* β-Si3N4 (No. 176), As_Si defect, charge state +1: r²SCAN Q_N (Bader, single atom at r = 3.4 Å from the defect centre) -2.31 e
* α-cristobalite SiO2(101) with 4.9 single silanols per nm², N atom (in C8H26N4Zr; bonded to H, 2 C and Zr) of reacted Zr(NMe2)4 (turned into C8H26N4Zr (with H2 from the slab, on O)), coverage 0.61 per nm²: r2SCAN on r2SCAN+rVV10 geometries (remark: other products may be lower) ground-state Bader charge of N -1.21 e, Bader atomic charge q(N) in the core-hole final state, hole charge counted -1.22 e, Bader electron gain ΔN of the adsorbate in response to core ionization (overestimates the transferred charge) 0.06